Within HSE06 + one-dimensional multiphonon theory, the Si_i defect in diamond cubic elemental silicon in Fd-3m, cubic (μ_tot(q = +1) = 1 μB, μ_tot(q = 0) = 0 μB, q = 0 in a metastable atomic configuration) (remark: one charge is never the lowest (negative U); one vibration describes it poorly; from an extrapolated curve; such values missed their lab check badly, and real capture can be far faster) is found to have a direct multiphonon capture cross-section at 300 K (electron capture at charge +1) of 2.6e-14 cm², a direct multiphonon capture cross-section at 150 K (electron capture at charge +1) of 9e-15 cm², a direct multiphonon capture coefficient at 300 K (electron capture at charge +1) of 5.3e-07 cm³/s, an activation energy of the capture cross-section near 300 K (electron capture at charge +1) of 0.04 eV, a direct multiphonon capture cross-section at 300 K (hole capture at charge 0) of 1.2e-15 cm² and a direct multiphonon capture cross-section at 150 K (hole capture at charge 0) of 4.6e-16 cm².
Within r²SCAN + one-dimensional multiphonon theory with HSE06 coupling, Ti on Si's site next to a vacancy of N in β-Si3N4 in P63/m (on the N site with 3 Si neighbours at a mean 1.73 Å, net spin 0 μB at charge -1 and 1 μB at charge -2, in a metastable form at charge -2) (remark: other routes probably dominate; depends on where the coupling is taken; such values missed their lab check badly, and real capture can be far faster) is found to have a direct multiphonon capture cross-section at 300 K (electron capture at charge -1) of 2.7e-22 cm².
Within HSE06 + one-dimensional multiphonon theory, the V_O defect in alpha-quartz germanium oxide (μ_tot(q = +1) = 1 μB, μ_tot(q = 0) = 0 μB, q = 0 in a metastable atomic configuration) (remark: one charge is never the lowest (negative U); near or past the s-wave limit, so it only shows fast capture; such values missed their lab check badly, and real capture can be far faster) is found to have a direct multiphonon capture cross-section at 300 K (electron capture at charge +1) of 2.5e-13 cm², a direct multiphonon capture cross-section at 150 K (electron capture at charge +1) of 2.5e-13 cm², a direct multiphonon capture cross-section at 450 K (electron capture at charge +1) of 2.7e-13 cm², a direct multiphonon capture coefficient at 300 K (electron capture at charge +1) of 4.5e-06 cm³/s and an activation energy of the capture cross-section near 300 K (electron capture at charge +1) of 0.00 eV.
Within HISS + one-dimensional multiphonon theory with HSE06 coupling, the (La_Hf + Cu_i) complex in monoclinic hafnium dioxide in P21/c, monoclinic (net magnetization 1 μB (q = -1), 0 μB (q = -2)) (remark: one charge is never the lowest (negative U); such values missed their lab check badly, and real capture can be far faster) is found to have a direct multiphonon capture cross-section at 300 K (electron capture at charge -1) of 2.8e-16 cm².
Within DD-r²SCAN + one-dimensional multiphonon theory with HSE06 coupling, the (Al_Ga + V_O) complex in β-gallia (O site with 3 Ga neighbours at a mean 1.91 Å and Ga site with 6 O neighbours at a mean 2.00 Å, magnetic moment 1 μ_B at q = +1 and 0 μ_B at q = 0, metastable configuration at q = 0) (remark: one charge is never the lowest (negative U); the pair isn't bound at some charges; one vibration describes it poorly; near or past the s-wave limit, so it only shows fast capture; such values missed their lab check badly, and real capture can be far faster) is found to have a direct multiphonon capture cross-section at 300 K (electron capture at charge +1) of 2.7e-13 cm².
Vanadium (V, which isn't a vacancy) on Ti's site in anatase TiO2 in I41/amd (net spin 0 μB at charge +1 and 1 μB at charge 0) was studied in r²SCAN + one-dimensional multiphonon theory with HSE06 coupling (remark: the carrier changes its orbital on the way; the host also self-traps holes; such values missed their lab check badly, and real capture can be far faster), where its direct multiphonon capture cross-section at 300 K (hole capture at charge 0) equals 3.1e-20 cm².
The (Be_Ga + V_As) complex in zincblende gallium(III) arsenide in F-43m, cubic (net magnetization 0 μB (q = +2), 1 μB (q = +1)) was studied in HISS + one-dimensional multiphonon theory with HSE06 coupling (remark: one charge is never the lowest (negative U); such values missed their lab check badly, and real capture can be far faster), where its direct multiphonon capture cross-section at 300 K (hole capture at charge +1) equals 1e-16 cm².
Within r²SCAN + one-dimensional multiphonon theory with HSE06 coupling, the (C_Si + Cl_C) complex in 4H-carborundum (C on h and Si on k, m = 0 μB at charge +3, m = 1 μB at charge +2, q = +2 in a metastable configuration) (remark: the repulsion is overstated; such values missed their lab check badly, and real capture can be far faster) is found to have a direct multiphonon capture cross-section at 300 K (hole capture at charge +2) of 4.4e-21 cm².
The (Mg_Al + V_O) complex in corundum (aluminium oxide) (net magnetization 1 μB (q = 0), 0 μB (q = -1)) was studied in HSE06 + one-dimensional multiphonon theory (remark: such values missed their lab check badly, and real capture can be far faster), where its direct multiphonon capture cross-section at 300 K (electron capture at charge 0) equals 1.2e-18 cm², its direct multiphonon capture cross-section at 150 K (electron capture at charge 0) equals 7.5e-19 cm², its direct multiphonon capture cross-section at 450 K (electron capture at charge 0) equals 3.5e-18 cm², its direct multiphonon capture coefficient at 300 K (electron capture at charge 0) equals 2.3e-11 cm³/s and its activation energy of the capture cross-section near 300 K (electron capture at charge 0) equals 0.05 eV.
Within r²SCAN + one-dimensional multiphonon theory with HSE06 coupling, Ga on Zn's site next to Zn on Ga's site in InGaZnO4 in P2/m (with its cations ordered, net spin 1 μB at charge +1 and 0 μB at charge 0, in a metastable form at charge 0) (remark: one charge would lose its carrier to a band; from an extrapolated curve; such values missed their lab check badly, and real capture can be far faster) is found to have a direct multiphonon capture cross-section at 300 K (hole capture at charge 0) of 2.7e-18 cm².
Within r²SCAN + one-dimensional multiphonon theory with HSE06 coupling, the (P_N + Ga_i) complex in α-gallium(III) nitride (μ_tot(q = +3) = 0 μB, μ_tot(q = +2) = 1 μB, q = +2 in a metastable atomic configuration) (remark: one charge is never the lowest (negative U); from an extrapolated curve; near or past the s-wave limit, so it only shows fast capture; depends on where the coupling is taken; such values missed their lab check badly, and real capture can be far faster) is found to have a direct multiphonon capture cross-section at 300 K (electron capture at charge +3) of 2.2e-12 cm².
Within HSE06 + one-dimensional multiphonon theory, the Zn_In defect in bixbyite indium sesquioxide (at the In site with 6 O neighbors (average distance 2.19 Å), spin moment 1 μB in the 0 charge state and 0 μB in the -1 charge state, with the 0 charge state in a metastable structure) (remark: the same atoms are lower as another defect; the host also self-traps holes; from an extrapolated curve; near or past the s-wave limit, so it only shows fast capture; such values missed their lab check badly, and real capture can be far faster) is found to have a direct multiphonon capture cross-section at 300 K (hole capture at charge -1) of 4.7e-12 cm², a direct multiphonon capture cross-section at 150 K (hole capture at charge -1) of 8.2e-12 cm², a direct multiphonon capture cross-section at 450 K (hole capture at charge -1) of 3.6e-12 cm², a direct multiphonon capture coefficient at 300 K (hole capture at charge -1) of 2.5e-05 cm³/s and an activation energy of the capture cross-section near 300 K (hole capture at charge -1) of -0.02 eV.
Within DD-r²SCAN + one-dimensional multiphonon theory with HSE06 coupling, the (Ga_Al + V_N) complex in w-aluminium nitride (μ_tot(q = -1) = 0 μB, μ_tot(q = -2) = 1 μB, q = -1 in a metastable atomic configuration) (remark: a lower electronic state was found; other routes probably dominate; such values missed their lab check badly, and real capture can be far faster) is found to have a direct multiphonon capture cross-section at 300 K (electron capture at charge -1) of 3.4e-19 cm².
Ca on La's site in rhombohedral LaAlO3 in R-3c (net spin 1 μB at charge 0 and 0 μB at charge -1) was studied in HISS + one-dimensional multiphonon theory with HSE06 coupling (remark: from an extrapolated curve; near or past the s-wave limit, so it only shows fast capture; such values missed their lab check badly, and real capture can be far faster), where its direct multiphonon capture cross-section at 300 K (hole capture at charge -1) equals 2.4e-14 cm².
A vacancy of O next to interstitial H in HfZrO4 in Pc (on the O site with 1 Hf + 2 Zr neighbours at a mean 2.11 Å, net spin 0 μB at charge -1 and 1 μB at charge -2, in a metastable form at charge -1) was studied in r²SCAN + one-dimensional multiphonon theory with HSE06 coupling (remark: such values missed their lab check badly, and real capture can be far faster), where its direct multiphonon capture cross-section at 300 K (electron capture at charge -1) equals 3.6e-18 cm².
The As_O defect in monoclinic zirconium oxide (at the O site with 4 Zr neighbors (average distance 2.21 Å), spin moment 0 μB in the +5 charge state and 1 μB in the +4 charge state, with the +5 charge state in a metastable structure) was studied in r²SCAN + one-dimensional multiphonon theory with HSE06 coupling (remark: it has rearranged away from the named sites; one charge is never the lowest (negative U); an unsure charge correction; the carrier changes its orbital on the way; from an extrapolated curve; other routes probably dominate; near or past the s-wave limit, so it only shows fast capture; such values missed their lab check badly, and real capture can be far faster), where its direct multiphonon capture cross-section at 300 K (electron capture at charge +5) equals 1.3e-13 cm².